Within r2SCAN meta-GGA, YScRu4 (F-43m, No. 216) is found to have an occupation n_4d per Y atom of 2.1, an occupied Y 4d band centre relative to EF of -2.29 eV, an occupation n_3d per Sc atom of 1.7, an occupied Sc 3d band centre relative to EF of -1.93 eV, an occupation n_4d per Ru atom of 7.3 and an occupied Ru 4d band centre relative to EF of -2.56 eV.
Within r2SCAN+rVV10, ThAs (thorium monoarsenide) (Fm-3m, No. 225) is found to have an occupation n_6d per Th atom of 2.7, an occupation n_5f per Th atom of 0.5, an occupied Th 5f band centre relative to EF of -1.92 eV, an occupation n_4s per As atom of 1.4, an occupied As 4s band centre relative to EF of -11.04 eV and an occupation n_4p per As atom of 3.6.
RbKSnSe2S (P-1, No. 2) was studied in r2SCAN+rVV10, where its occupation n_4p per Rb atom equals 6.0, its centre of gravity of the occupied Rb 4p states with respect to the top of the valence band equals -10.02 eV, its occupation n_3p per K atom equals 6.0, its centre of gravity of the occupied K 3p states with respect to the top of the valence band equals -12.86 eV, its occupation n_5s per Sn atom equals 1.2 and its centre of gravity of the occupied Sn 5s states with respect to the top of the valence band equals -7.64 eV.
V8WMo4 (Cm) was studied in r2SCAN meta-GGA, where its occupation n_3d per V atom equals 3.9, its occupied V 3d band centre relative to EF equals -1.47 eV, its occupation n_5d per W atom equals 5.0, its occupied W 5d band centre relative to EF equals -2.49 eV, its occupation n_4d per Mo atom equals 5.4 and its occupied Mo 4d band centre relative to EF equals -2.46 eV.
LaNiSb (F-43m) was studied in r2SCAN meta-GGA, where its occupation n_5d per La atom equals 2.4, its centre of gravity of the occupied La 5d states with respect to the top of the valence band equals -2.14 eV, its occupation n_4f per La atom equals 0.2, its centre of gravity of the occupied La 4f states with respect to the top of the valence band equals -1.47 eV, its occupation n_3d per Ni atom equals 8.9 and its centre of gravity of the occupied Ni 3d states with respect to the top of the valence band equals -1.25 eV.
KAgHfF6 (P312) was studied in r2SCAN meta-GGA, where its occupation n_2p per F atom equals 5.6 and its centre of gravity of the occupied F 2p states with respect to the top of the valence band equals -3.65 eV.
Within r2SCAN meta-GGA, ZrAgGa (P-62m, No. 189) is found to have an occupation n_4p per Ga atom of 2.7 and an occupied Ga 4p band centre relative to EF of -2.56 eV.
ScMnFeB2 (I-4m2) was studied in r2SCAN meta-GGA, where its occupation n_3d per Sc atom equals 1.8, its occupied Sc 3d band centre relative to EF equals -2.71 eV, its occupation n_3d per Mn atom equals 5.8, its occupied Mn 3d band centre relative to EF equals -2.24 eV, its occupation n_3d per Fe atom equals 6.8 and its occupied Fe 3d band centre relative to EF equals -2.37 eV.
Within r2SCAN meta-GGA, Ag2ThF6 (Immm, No. 71) is found to have an occupation n_2p per F atom of 5.5 and a centre of gravity of the occupied F 2p states with respect to the top of the valence band of -3.99 eV.
Li6CoFe(CO3)2(PO4)2 (Pm, No. 6) was studied in r2SCAN+U, where its occupation n_3d per Co atom equals 7.2, its centre of gravity of the occupied Co 3d states with respect to the top of the valence band equals -3.37 eV, its occupation n_3d per Fe atom equals 6.2, its centre of gravity of the occupied Fe 3d states with respect to the top of the valence band equals -3.20 eV, its occupation n_2p per C atom equals 1.4 and its centre of gravity of the occupied C 2p states with respect to the top of the valence band equals -7.46 eV.
Rb2RuO2F4 (C2/m, No. 12) was studied in r2SCAN meta-GGA, where its occupation n_4p per Rb atom equals 6.0, its centre of gravity of the occupied Rb 4p states with respect to the top of the valence band equals -8.64 eV, its occupation n_4d per Ru atom equals 5.4, its centre of gravity of the occupied Ru 4d states with respect to the top of the valence band equals -4.40 eV, its occupation n_2p per O atom equals 4.5 and its centre of gravity of the occupied O 2p states with respect to the top of the valence band equals -2.89 eV.
C4H8ClNO2S (P21/c) was studied in r2SCAN+rVV10, where its occupation n_2p per N atom equals 3.0, its centre of gravity of the occupied N 2p states with respect to the top of the valence band equals -4.90 eV, its occupation n_3p per S atom equals 3.5, its centre of gravity of the occupied S 3p states with respect to the top of the valence band equals -3.39 eV, its occupation n_3p per Cl atom equals 5.7 and its centre of gravity of the occupied Cl 3p states with respect to the top of the valence band equals -0.70 eV.
Within r2SCAN meta-GGA, AgScS2 (P-3m1, No. 164) is found to have an occupation n_4d per Ag atom of 9.8, a centre of gravity of the occupied Ag 4d states with respect to the top of the valence band of -3.19 eV, an occupation n_3d per Sc atom of 1.7, an occupation n_3p per S atom of 4.9 and a centre of gravity of the occupied S 3p states with respect to the top of the valence band of -2.90 eV.
RbCdPuS3 (P21/m, No. 11) was studied in r2SCAN+rVV10, where its occupation n_4p per Rb atom equals 6.0, its centre of gravity of the occupied Rb 4p states with respect to the top of the valence band equals -11.57 eV, its occupation n_4d per Cd atom equals 10, its centre of gravity of the occupied Cd 4d states with respect to the top of the valence band equals -9.46 eV, its occupation n_6d per Pu atom equals 2.1 and its occupation n_5f per Pu atom equals 5.3.
Within r2SCAN meta-GGA, Ba2Ga3Al4Ge (P-4m2, No. 115) is found to have an occupation n_5p per Ba atom of 5.9, an occupied Ba 5p band centre relative to EF of -13.76 eV, an occupation n_4s per Ga atom of 1.1, an occupied Ga 4s band centre relative to EF of -6.58 eV, an occupation n_4p per Ga atom of 2.5 and an occupied Ga 4p band centre relative to EF of -2.84 eV.
Within r2SCAN meta-GGA, K2CaP2O6 (C2/m) is found to have an occupation n_3p per K atom of 6.0, a centre of gravity of the occupied K 3p states with respect to the top of the valence band of -11.94 eV, an occupation n_3p per P atom of 1.5, a centre of gravity of the occupied P 3p states with respect to the top of the valence band of -5.17 eV, an occupation n_2p per O atom of 5.1 and a centre of gravity of the occupied O 2p states with respect to the top of the valence band of -2.83 eV.
Within r2SCAN meta-GGA, Ca2AuIn3 (Pmm2, No. 25) is found to have an occupation n_5d per Au atom of 9.7, an occupied Au 5d band centre relative to EF of -4.68 eV, an occupation n_5s per In atom of 1.3, an occupied In 5s band centre relative to EF of -5.83 eV, an occupation n_5p per In atom of 2.6 and an occupied In 5p band centre relative to EF of -2.45 eV.
Within r2SCAN+rVV10, K3Hg2Cl7 (I4/mmm, No. 139) is found to have an occupation n_3p per K atom of 6.0, a centre of gravity of the occupied K 3p states with respect to the top of the valence band of -12.51 eV, an occupation n_5d per Hg atom of 10, a centre of gravity of the occupied Hg 5d states with respect to the top of the valence band of -5.72 eV, an occupation n_3p per Cl atom of 5.7 and a centre of gravity of the occupied Cl 3p states with respect to the top of the valence band of -1.91 eV.
Within r2SCAN meta-GGA, Ti3Pt2Zn2 (Cmmm, No. 65) is found to have an occupation n_3d per Ti atom of 3.0, an occupied Ti 3d band centre relative to EF of -1.87 eV, an occupation n_5d per Pt atom of 8.9, an occupied Pt 5d band centre relative to EF of -4.07 eV, an occupation n_3d per Zn atom of 9.9 and an occupied Zn 3d band centre relative to EF of -7.61 eV.
BaCaAu2Ge2 (P-3m1, No. 164) was studied in r2SCAN meta-GGA, where its occupation n_5p per Ba atom equals 6.0, its occupied Ba 5p band centre relative to EF equals -13.69 eV, its occupation n_5d per Au atom equals 9.7, its occupied Au 5d band centre relative to EF equals -4.76 eV, its occupation n_4s per Ge atom equals 1.7 and its occupied Ge 4s band centre relative to EF equals -8.36 eV.
Within r2SCAN+U, CuCo2F6 (P42/mnm) is found to have an occupation n_3d per Cu atom of 9.1, a centre of gravity of the occupied Cu 3d states with respect to the top of the valence band of -2.15 eV, an occupation n_3d per Co atom of 7.1, a centre of gravity of the occupied Co 3d states with respect to the top of the valence band of -2.59 eV, an occupation n_2p per F atom of 5.7 and a centre of gravity of the occupied F 2p states with respect to the top of the valence band of -4.63 eV.
TaFe2Ni9 (P4/mmm) was studied in r2SCAN meta-GGA, where its occupation n_5d per Ta atom equals 4.2, its occupied Ta 5d band centre relative to EF equals -3.79 eV, its occupation n_3d per Fe atom equals 6.5, its occupied Fe 3d band centre relative to EF equals -3.92 eV, its occupation n_3d per Ni atom equals 8.8 and its occupied Ni 3d band centre relative to EF equals -2.42 eV.
Ba3Fe2Sn7 (Cmmm) was studied in r2SCAN meta-GGA, where its occupation n_5p per Sn atom equals 3.0 and its occupied Sn 5p band centre relative to EF equals -2.19 eV.
Rb4SbBr (C2/c, No. 15) was studied in r2SCAN+rVV10, where its occupation n_4p per Br atom equals 5.8 and its centre of gravity of the occupied Br 4p states with respect to the top of the valence band equals -4.21 eV.